First-principles data

bixbyite In2O3 [Ia-3], Zn on In's site next to a vacancy of In, charge -1, spin 1/2, on the In site with 6 O at a mean 2.18 Å and the In site with 6 O at a mean 2.19 Å, about C1 symmetry, nucleus: In with 6 O at 2.11 to 2.47 Å, 2.47 Å from the atom with the most spin by HSE06 hybrid DFT (remark: the isotropic part lacks core polarization) -> A_iso(¹¹⁵In) -34.3 MHz, ¹¹⁵In anisotropic HF coupling A_aniso (A∥ = A_iso + 2A_aniso) 0.36 MHz
InGaZnO4 [P2/m], N on O's site next to Zn on Ga's site, Ga and Zn ordered in rows, charge +1, spin 1/2, on the O site with 2 Ga and 2 Zn at a mean 1.99 Å, about Cs symmetry, nucleus: In with 5 O at 2.10 to 2.17 Å, 4.1 Å from the atom with the most spin, mean of 2 alike by HSE06 hybrid DFT (remark: this charge is never the stable one; the isotropic part lacks core polarization) -> A_iso(¹¹⁵In) -6.62 MHz, ¹¹⁵In anisotropic HF coupling A_aniso (A∥ = A_iso + 2A_aniso) 0.65 MHz